Relaxed structures from a DFT study of Cu substituting for Al at the Σ5 (310)[001] symmetric tilt grain boundary in θ-CuAl2

They can include metastable forms and reference structures, such as a clean host or a free molecule. Learned potentials proposed many of the starting structures, and made any amorphous part.

A bicrystal and its third vector (Al111Cu57), relaxed in r2SCAN:
168
Lattice="9.5995 0 0.0001 -2.3999 9.4891 0.0001 0.0002 0.0002 26.6378" pbc="T T T"
Cu 1.186 1.051 0.001
Cu 3.592 1.05 0.001
Cu 5.986 1.053 0.001
Cu 8.392 1.051 0.001
Al -0.011 3.386 0.001
Al 4.79 3.388 0.001
Al 2.393 5.216 0.001
Al 7.188 5.221 0.001
Al -0.007 6.38 0.001
Al 4.79 6.383 0.001
Al 2.389 8.298 0.001
Al 7.185 8.297 0.001
Al -0.012 8.797 1.518
Al 4.788 8.8 1.52
Al 2.391 2.546 1.646
Al 7.19 2.545 1.647
Cu -1.184 4.738 1.986
Cu 1.163 4.738 1.988
Cu 3.615 4.738 1.99
Cu 5.963 4.735 1.989
Al -0.012 0.721 2.249
Al 4.787 0.722 2.249
Al 2.389 6.94 2.271
Al 7.185 6.94 2.27
Al -0.014 3.11 3.514
Al 4.785 3.109 3.517
Al -0.011 6.293 3.622
Al 4.79 6.291 3.626
Cu -1.209 8.551 3.791
Cu 1.183 8.554 3.792
Cu 3.591 8.551 3.795
Cu 5.982 8.552 3.794
Al 2.388 1.295 4.084
Al 7.186 1.294 4.082
Al 2.388 4.499 4.219
Al 7.187 4.498 4.217
Al 2.384 6.929 5.392
Al 7.184 6.929 5.389
Al -0.014 0.59 5.465
Al 4.787 0.589 5.469
Cu 1.188 2.83 5.73
Cu 3.585 2.828 5.735
Cu 5.987 2.829 5.732
Cu 8.383 2.829 5.729
Al -0.013 5.075 6.011
Al 4.785 5.074 6.013
Al -0.014 8.289 6.055
Al 4.787 8.283 6.061
Al 2.386 1.192 7.29
Al 7.183 1.191 7.288
Al 7.184 4.408 7.349
Al 2.385 4.409 7.353
Cu 3.587 6.648 7.634
Cu 5.982 6.645 7.632
Cu -1.216 6.657 7.622
Cu 1.184 6.658 7.626
Al 2.386 8.893 7.883
Al 7.181 8.89 7.875
Al -0.014 2.555 7.959
Al 4.787 2.56 7.967
Al -0.019 4.986 9.128
Al 4.783 4.981 9.182
Al -0.018 8.188 9.266
Al 4.784 8.19 9.272
Cu 1.187 0.927 9.54
Cu 8.38 0.934 9.538
Cu 3.579 0.932 9.556
Cu 5.988 0.934 9.553
Al 2.39 3.192 9.738
Al 7.172 3.196 9.734
Al 2.4 6.349 9.855
Al 7.168 6.352 9.855
Al 4.783 2.552 11.05
Al -0.017 2.537 11.061
Al 2.385 8.76 11.081
Al 7.182 8.755 11.075
Cu 1.21 4.735 11.345
Cu 8.35 4.733 11.345
Cu 3.568 4.725 11.442
Cu 5.994 4.728 11.441
Al -0.025 6.918 11.693
Al 4.783 6.907 11.695
Al 2.363 0.673 11.813
Al 7.202 0.664 11.808
Al 4.789 1.116 13.32
Al -0.02 1.185 13.32
Al 2.391 3.131 13.321
Al 7.167 3.128 13.32
Cu 4.78 3.627 13.32
Al -0.021 4.249 13.32
Al 2.397 6.093 13.32
Al 7.163 6.096 13.32
Cu -1.226 8.424 13.32
Cu 1.18 8.414 13.32
Cu 3.584 8.41 13.32
Cu 5.987 8.419 13.32
Al 2.363 0.673 14.827
Al 7.202 0.664 14.832
Al -0.025 6.918 14.947
Al 4.783 6.907 14.945
Cu 3.568 4.725 15.198
Cu 5.994 4.728 15.199
Cu 1.21 4.735 15.296
Cu 8.35 4.733 15.295
Al -0.017 2.537 15.579
Al 4.783 2.552 15.59
Al 2.385 8.76 15.559
Al 7.182 8.755 15.565
Al 2.4 6.349 16.785
Al 7.168 6.352 16.785
Al 2.39 3.192 16.902
Al 7.172 3.196 16.906
Cu 1.187 0.927 17.1
Cu 3.579 0.933 17.084
Cu 5.988 0.934 17.088
Cu 8.38 0.934 17.102
Al -0.018 8.188 17.374
Al 4.784 8.19 17.368
Al -0.019 4.986 17.512
Al 4.783 4.981 17.459
Al -0.014 2.555 18.681
Al 4.787 2.56 18.673
Al 2.386 8.893 18.757
Al 7.181 8.89 18.765
Cu 3.587 6.648 19.006
Cu 5.982 6.645 19.008
Cu -1.216 6.657 19.018
Cu 1.184 6.658 19.014
Al 2.385 4.409 19.287
Al 7.184 4.409 19.292
Al 2.386 1.193 19.351
Al 7.183 1.192 19.352
Al -0.013 5.075 20.629
Al 4.785 5.074 20.627
Al -0.014 8.289 20.585
Al 4.787 8.283 20.579
Cu 1.188 2.83 20.91
Cu 3.585 2.828 20.905
Cu 5.988 2.83 20.908
Cu 8.384 2.829 20.911
Al -0.014 0.59 21.175
Al 4.787 0.59 21.171
Al 2.384 6.929 21.248
Al 7.184 6.929 21.251
Al 2.388 4.499 22.421
Al 7.188 4.498 22.423
Al 2.388 1.296 22.557
Al 7.186 1.294 22.558
Cu -1.209 8.551 22.849
Cu 1.183 8.555 22.848
Cu 3.591 8.551 22.845
Cu 5.982 8.553 22.846
Al -0.011 6.294 23.018
Al 4.79 6.291 23.015
Al -0.013 3.11 23.126
Al 4.785 3.11 23.123
Al -0.012 0.722 24.391
Al 4.788 0.722 24.391
Al 2.389 6.941 24.37
Al 7.185 6.94 24.37
Cu 3.616 4.739 24.65
Cu -1.183 4.739 24.654
Cu 1.163 4.738 24.652
Cu 5.963 4.735 24.651
Al 2.392 2.546 24.994
Al 7.191 2.545 24.993
Al -0.012 8.797 25.122
Al 4.788 8.8 25.12

A bicrystal and its third vector (Al55Cu29), relaxed in r2SCAN:
84
Lattice="4.7997 0 0 2.3999 9.4891 0.0002 0 0.0006 26.5102" pbc="T T T"
Cu 1.195 1.046 0.002
Cu 3.599 1.046 0.002
Al 4.797 3.381 0.001
Al 2.397 5.222 0.002
Al 4.797 6.375 0.002
Al 2.397 8.295 0.002
Al 4.797 8.79 1.514
Al 2.397 2.544 1.643
Cu 3.624 4.735 1.985
Cu 5.97 4.735 1.985
Al 4.797 0.718 2.246
Al 2.397 6.937 2.268
Al 4.797 3.106 3.506
Al 4.797 6.293 3.617
Cu 3.601 8.55 3.787
Cu 5.993 8.55 3.787
Al 2.397 1.291 4.076
Al 2.397 4.503 4.208
Al 2.397 6.928 5.387
Al 4.797 0.598 5.451
Cu 1.2 2.837 5.718
Cu 3.594 2.837 5.718
Al 4.797 5.079 6.01
Al 4.797 8.288 6.049
Al 2.397 1.198 7.265
Al 2.397 4.419 7.338
Cu 3.598 6.658 7.627
Cu 5.996 6.659 7.627
Al 4.797 2.578 7.942
Al 2.397 8.9 7.86
Al 4.797 4.993 9.161
Al 4.797 8.215 9.247
Cu 1.201 0.953 9.512
Cu 3.593 0.953 9.512
Al 2.397 3.214 9.726
Al 2.397 6.341 9.861
Al 4.797 2.568 10.992
Al 2.397 8.769 11.02
Cu 1.212 4.734 11.41
Cu 3.582 4.734 11.41
Al 4.796 6.911 11.652
Al 2.397 0.659 11.754
Al 4.796 1.12 13.257
Al 2.397 3.176 13.257
Cu 4.797 3.594 13.257
Al 2.397 6.135 13.257
Cu 3.595 8.423 13.257
Cu 5.998 8.423 13.257
Al 2.397 0.659 14.759
Al 4.796 6.911 14.862
Cu 1.212 4.735 15.103
Cu 3.582 4.735 15.103
Al 4.797 2.568 15.521
Al 2.397 8.77 15.494
Al 2.397 6.341 16.653
Al 2.397 3.215 16.787
Cu 1.201 0.954 17.002
Cu 3.594 0.954 17.002
Al 4.797 8.215 17.267
Al 4.797 4.994 17.352
Al 4.797 2.579 18.572
Al 2.397 8.901 18.654
Cu 3.598 6.66 18.886
Cu 5.996 6.659 18.886
Al 2.397 1.199 19.249
Al 2.397 4.42 19.175
Al 4.797 5.08 20.503
Al 4.797 8.289 20.465
Cu 1.2 2.838 20.796
Cu 3.594 2.838 20.796
Al 4.797 0.599 21.062
Al 2.397 6.929 21.126
Al 2.397 4.505 22.306
Al 2.397 1.292 22.438
Cu 3.601 8.551 22.727
Cu 5.993 8.551 22.727
Al 4.797 6.295 22.897
Al 4.797 3.108 23.008
Al 2.397 6.938 24.246
Al 4.797 0.719 24.268
Cu 3.624 4.737 24.529
Cu 5.97 4.737 24.529
Al 2.397 2.546 24.871
Al 4.797 8.791 25
